Simulation summary

NiSn (100) (C2/m, monoclinic) by r2SCAN (remark: on the first side of (100), S next to Ni and Sn, H to Ni) => E<sub>ads</sub>(dissociated H<sub>2</sub>S, adjacent fragments, r2SCAN) -0.79 eV
Nb<sub>3</sub>Pd<sub>7</sub>Te<sub>2</sub> (001) (Immm, orthorhombic) by r2SCAN (remark: on (001), next to Te) => E<sub>ads</sub>(dissociated H<sub>2</sub>S, adjacent fragments, r2SCAN) 1.84 eV
NiBe<sub>3</sub> (110) (Fm-3m, cubic) by r2SCAN (remark: on (110), nearest to Be) => E<sub>ads</sub>(dissociated H<sub>2</sub>S, adjacent fragments, r2SCAN) -1.46 eV
Mn<sub>3</sub>Pd<sub>5</sub>CuPb (001) (P4/mmm, tetragonal) by r2SCAN (remark: on the Pd side of (001), S next to Pd, H to Mn and Pd) => E<sub>ads</sub>(dissociated H<sub>2</sub>S, adjacent fragments, r2SCAN) -1.15 eV